First-principles data

Crystal & Space group & System & Functional & Result \\
\hline
LiAsO2 & P3m1 & - & PBE+D3(BJ) & hole effective mass m$_{h}$* harmonically averaged over directions 0.456 m_0 \\
rhombohedral BFO & R3c & pressurized to 5 GPa & PBE0 & calculated band gap E$_{g}$ 4.0 eV \\
LiBaLaTeO$_{6}$ & F$\bar{4}$3m & - & r²SCAN+D4 & heat of formation -2.6 eV atom⁻¹ \\
RbKHgO$_{2}$ & I4mm & uniaxial strain ∥ [001]: +2.4% & PBE & wavenumber of the lowest-lying optical phonon at the Brillouin zone centre (negative if imaginary) 64.27 1/cm; direction-averaged optical dielectric constant 3.026; static refractive index n(0) averaged over directions 1.740 \\
Hf$_{2}$TiIrSi$_{4}$ & Pm & uniaxial strain ∥ [010]: -1.5% & PBEsol & electronic density of states near the Fermi level (within about 0.2 eV) 0.426 states/eV per atom; energy relative to the unstrained structure 1.778 meV per atom; uniaxial stress (tension positive) -2.292 GPa \\
Sc$_{2}$InAlN$_{4}$ & Pmmm & +1.5% equibiaxial strain in (001) & PBE & d$_{max}$ from N to its first coordination shell 2.369 Å; relative change in the (001) interplanar spacing -0.665 % \\
W4SSe7 & P3m1 & - & PET-MAD-S 1.6+D3(BJ) (machine-learned potential) & volume per atom 20 Å^3/atom \\
SrSnO$_{3}$ (strontium stannate) & Cmcm & - & r2SCAN & total energy with respect to the Imma structure 64.73 meV per atom \\
ordered Cs$_{0.5}$K$_{0.5}$I & P$\bar{3}$m1 & - & PBE & bulk modulus B 9 GPa \\
RbLaHf$_{2}$O$_{6}$ & P4/mmm & - & SevenNet-l3i5 (machine-learned potential) & volume per atom 14 Å^3/atom \\
Hf$_{3}$CrN$_{4}$ & C2/m & - & r2SCAN & magnetic moment 0.2 μB per atom \\
ordered Ge$_{1.5}$Si$_{1.5}$N$_{4}$ & R$\bar{3}$m & uniaxial strain ∥ [1$\bar{1}$00]: +1.2% & PBEsol & mean strain normal to the load axis -0.209 % \\
Li$_{2}$BiAsF$_{12}$ & P$\bar{1}$ & uniaxial strain ∥ [001]: -1% & HSE06@PBE & calculated band gap E$_{g}$ 4.9 eV \\
CdSiN$_{2}$ & R3m & -0.5% equibiaxial strain in (0001) & PBEsol & energy relative to the unstrained structure 0.566 meV per atom; half-trace of the in-plane stress tensor (compression negative) -1.373 GPa \\
IrCuAs$_{2}$I$_{2}$ & P2$_{1}$/c & pressurized to 2 GPa & PBE+D3(BJ) & a-axis lattice constant 6.309 Å; lattice constant b 6.276 Å; lattice parameter c 6.322 Å; theoretical density 8.749 g cm⁻³; average nearest-neighbor distance ⟨d$_{NN}$⟩ 2.541 Å; minimum first-shell distance around Ir 2.559 Å \\
NiCo$_{2}$S$_{4}$ (nickel cobalt sulfide) & Fd$\bar{3}$m & +0.75% equibiaxial strain in (001) & CHGNet 0.3.0 (machine-learned potential) & energy relative to the unstrained structure 0.302 meV per atom; half-trace of the in-plane stress tensor (compression negative) 0.436 GPa \\